PBEsol on r2SCAN+rVV10 geometries run on a free-standing (110) film of 6 cation layers cut from rutile (P42/mnm) TiO2, 2×1 cell, bare, doped with 2 In for Ti and 1 O vacancy per 38 Å² cell, dopants in the second cation layer (remark: the same calculation in r2SCAN+rVV10 missed its lab check) finished: segregation energy from the film's middle (negative if favorable) = -0.129 eV per In
LDA on r2SCAN+rVV10 geometries run on a free-standing (-111) film of 6 cation layers cut from monoclinic (P21/c) ZrO2, bare, doped with 2 In for Zr and 1 O vacancy per 44 Å² cell, dopants in the outermost cation layer (remark: the same calculation in r2SCAN+rVV10 missed its lab check) finished: segregation energy from the film's middle (negative if favorable) = -0.903 eV per In